Calculated properties

| formula | symmetry | theory | formation energy [eV per atom] |
|---|---|---|---|
| InGaNAs | P3m1 | PET-OMAD-S (machine-learned potential) | -0.1 |
| orthorhombic ordered Ga$_{0.5}$In$_{0.5}$As$_{0.75}$Sb$_{0.25}$ | Pmm2 | PET-OMAD-S (machine-learned potential) | -0.2 |